DFT results

## Na2FeO3 (C2)
HSE results
cell volume per atom: 10.7 Å3/atom

## TiSnO₃ (R-3, rhombohedral)
GGA-PBE results
calculated minimum vertical gap between the valence and conduction bands: 2.10 eV

## Ti2Nb4C (C2/m)
r²SCAN+rVV10 results
formation energy per atom: -0.27 eV atom⁻¹

## La₂CBr₂ (P-3m1, trigonal), compare: mixture
GGA-PBE results
equilibrium volume V_0 (GGA-PBE): 31.28 Å3/atom
PBE formation energy: -1.174 eV atom⁻¹